Computed values

Task: estimate the r2SCAN+rVV10 result for KTl₂SbBr₆ in R3.
Answer: mean Bader charge (K) 0.84 e, mean Bader charge (Tl) 0.71 e, mean Bader charge (Sb) 1.46 e and mean Bader charge (Br) -0.62 e

Task: estimate the r²SCAN result for Ti₃Ge in Cmcm.
Answer: mean Bader charge (Ti) 0.63 e and mean Bader charge (Ge) -1.88 e

Q: What does r²SCAN give for Ti₂PdCu in P4/mmm?
A: The mean Bader charge (Ti) is 1.14 e, the mean Bader charge (Pd) is -1.44 e and the mean Bader charge (Cu) is -0.84 e.

Q: What does r²SCAN give for Y₂InN in Cmcm?
A: The mean Bader charge (Y) is 1.55 e, the mean Bader charge (In) is -1.05 e and the mean Bader charge (N) is -2.05 e.